- NaF2H [R-3m, no. 166]: PBEsol lowest q = 0 optical phonon frequency ν_opt (minus sign if imaginary) 154.9 cm-1, mean clamped-ion dielectric constant 1.728, n_∞ (orientational average) 1.314, n_e − n_o 0.075; vs expt.: refractive index 1.33 (single crystal, at 589 nm, along c)
- SnSSe [P63mc, no. 186], +2% biaxial strain in the (0001) plane: rev-vdW-DF2 lowest q = 0 optical phonon frequency ν_opt (minus sign if imaginary) 24.69 cm-1
- Mg5FeNi2O8 [P4/mmm, no. 123]: MACE-MPA-0 (machine-learned potential) (remark: not the ground state) lowest q = 0 optical phonon frequency ν_opt (minus sign if imaginary) 120.9 cm-1
- Ca2MgNi4In3 [P-4m2]: SevenNet-0 (machine-learned potential) (remark: doubtful: it relaxed to a cell whose proportions differ from the given one's by over 8%) lowest q = 0 optical phonon frequency ν_opt (minus sign if imaginary) -40.87 cm-1
- CoNi4Au3 [Cmmm, no. 65]: PET-OMat-S (machine-learned potential) lowest q = 0 optical phonon frequency ν_opt (minus sign if imaginary) 62.26 cm-1
- SrAt2 [P-3m1, no. 164]: rev-vdW-DF2 lowest q = 0 optical phonon frequency ν_opt (minus sign if imaginary) 51.02 cm-1
- SrAl2P2 [P63/mmc, no. 194]: PBEsol lowest q = 0 optical phonon frequency ν_opt (minus sign if imaginary) 52.06 cm-1
- CoIrNi2Si4 [Pmm2, no. 25]: PET-OMat-S (machine-learned potential) lowest q = 0 optical phonon frequency ν_opt (minus sign if imaginary) 80.69 cm-1
- Fe5Co6Ga [Immm]: MACE-MPA-0 (machine-learned potential) lowest q = 0 optical phonon frequency ν_opt (minus sign if imaginary) 121.6 cm-1
- Na2SiSe3 [Cmc21, no. 36]: SevenNet-0 (machine-learned potential) lowest q = 0 optical phonon frequency ν_opt (minus sign if imaginary) 42.38 cm-1
- CoPt3Pd4 [C2/m, no. 12]: SevenNet-l3i5 (machine-learned potential) lowest q = 0 optical phonon frequency ν_opt (minus sign if imaginary) 57.21 cm-1
- In2AlP2Sb [P-3m1, no. 164]: PET-OMat-S (machine-learned potential) lowest q = 0 optical phonon frequency ν_opt (minus sign if imaginary) 59.62 cm-1
- Rb2CdGeO4 [I-4, no. 82]: PBEsol lowest q = 0 optical phonon frequency ν_opt (minus sign if imaginary) 65.88 cm-1, mean clamped-ion dielectric constant 3.383, n_∞ (orientational average) 1.839, n_e − n_o -0.038
- USb2 [Pnma]: PBEsol lowest q = 0 optical phonon frequency ν_opt (minus sign if imaginary) 37.15 cm-1
- wurtzite AlAs: PBEsol lowest q = 0 optical phonon frequency ν_opt (minus sign if imaginary) 67.03 cm-1, mean clamped-ion dielectric constant 9.530, n_∞ (orientational average) 3.087; vs expt.: AlAs (sphalerite, F-43m): refractive index 3.2 (at 540 nm); AlAs (zinc-blende, F-43m): electronic permittivity 8.2
- CsAgCdTe2 [I-4m2, no. 119]: BLYP lowest q = 0 optical phonon frequency ν_opt (minus sign if imaginary) 25.52 cm-1